DFT results

r²SCAN+U predicts that CuCo5O8 in R-3m has a nearest neighbours (Co–O) of 1.91 Å and a nearest neighbours (Cu–O) of 1.97 Å. r²SCAN predicts that Mg3PtAg in Cmcm has a computed band gap of 0.00 eV. r²SCAN gives Y3Au2Al3 in P-62m a shear modulus of 29.5 GPa, a Young's modulus of 79.1 GPa, a Poisson ratio of 0.34, a density of 6.86 g/cm³, a hydrostatic bulk modulus of 83.6 GPa and a universal anisotropy index of 3.4. r²SCAN predicts that Ta3MoFe2 in P4/mmm has a mean Bader charge (Ta) of 0.74 e, a mean Bader charge (Mo) of -0.63 e and a mean Bader charge (Fe) of -0.79 e.